Calculated properties

Task: estimate the r²SCAN result for tetragonal AlZr4Ge7 (I-4m2).
Answer: mean Bader basin volume V_Bader of Zr 14.7 Å3, mean Bader basin volume V_Bader of Al 13.1 Å3 and mean Bader basin volume V_Bader of Ge 20.9 Å3

Q: What does r²SCAN give for tetragonal NaSbCl2F4 (P42/m)?
A: The mean Bader basin volume V_Bader of Na is 9.2 Å3, the mean Bader basin volume V_Bader of Sb is 9.4 Å3, the mean Bader basin volume V_Bader of Cl is 32.6 Å3 and the mean Bader basin volume V_Bader of F is 17.1 Å3.

Task: estimate the r²SCAN result for Sc5CSe5 (C2/m).
Answer: mean Bader basin volume V_Bader of Sc 10.7 Å3, mean Bader basin volume V_Bader of C 21.0 Å3 and mean Bader basin volume V_Bader of Se 29.9 Å3

Task: estimate the r2SCAN+U result for tetragonal Cu2Te2O5Br2 (P-4).
Answer: mean Bader basin volume V_Bader of Cu 11.4 Å3, mean Bader basin volume V_Bader of Te 18.9 Å3, mean Bader basin volume V_Bader of Br 35.3 Å3 and mean Bader basin volume V_Bader of O 13.6 Å3